Simulation summary

* SrMg2Zr2O7 (Imm2): r2SCAN+D3(BJ) (remark: doubtful: it includes the strain energy of another functional's geometry) formation energy -3.38 eV per atom
* HfZrSiP (R3m): PBEsol+SOC (remark: doubtful: it includes the strain energy of another functional's geometry) formation energy -0.94 eV per atom
* V2S5 (P21/m): vdW-DF-cx (remark: doubtful: it includes the strain energy of another functional's geometry) formation energy -0.77 eV per atom
* Be3Mg5S6Se2 (P3m1): HSE06 formation energy -1.28 eV per atom
* Sn2PbSi5 (Cmm2): SCAN formation energy 0.23 eV per atom
* RbAgC2 (P4/mmm): SevenNet-0 (machine-learned potential) formation energy 0.28 eV per atom
* ordered MgHf0.5Zr0.5N2 (P2/m): MS1 formation energy -1.48 eV per atom
* MgTiRhIn (F-43m): r2SCAN formation energy -0.46 eV per atom
* Hf2ZrCN (R3m): vdW-DF-cx (remark: doubtful: it includes the strain energy of another functional's geometry) formation energy -1.34 eV per atom
* Y2SeO5 (Aem2): r2SCAN+rVV10 formation energy -2.83 eV per atom
* Ti2CuAs4 (P-4m2): LDA (remark: doubtful: it includes the strain energy of another functional's geometry) formation energy -0.50 eV per atom
* GaPSiS (P3m1): rev-vdW-DF2 formation energy -0.42 eV per atom
* LiLaNCl (R3m): r2SCAN formation energy -1.76 eV per atom
* YCu4Al (F-43m): HSE06 (remark: doubtful: it includes the strain energy of another functional's geometry) formation energy -0.30 eV per atom
* HfPt2Zn (P4/mmm): HSE06 formation energy -0.87 eV per atom
* ZrSiC2 (P63mc): PBEsol formation energy 0.00 eV per atom